First-principles data

- Cs4 Se4 Zr1 (P-421c): PBE net magnetic moment μ 0.00 μ_B/atom
- pyrite-type MnSe2 (Pa-3): r²SCAN net magnetic moment μ 0.00 μ_B/atom; vs experiment: MnSe2 (P-3m1): saturation moment per atom = 1.3 μB (monolayer, film, approximate, MBE-grown on GaSe-seeded GaAs)
- Br1 F5 Fe2 (P4/nbm): r2SCAN+rVV10 net magnetic moment μ 0.00 μ_B/atom
- Gd2LuScS6 (P21/c): r²SCAN (remark: the magnetic order is undecided) net magnetic moment μ 0.00 μ_B/atom
- Hg1 Te4 Tl2 (I-42d), no spin: r2SCAN+rVV10 volume per atom 33.9 Å³ per atom
- Be4 Pt4 Y1 (P42/nmc): r²SCAN ΔE_f -0.84 eV per atom
- sodium trifluorostannate (NaSnF3) (P63mc): HSE06+D3 computed band gap 5.32 eV
- Li5ScIr2 (I-42d): r²SCAN ΔE_f -0.19 eV per atom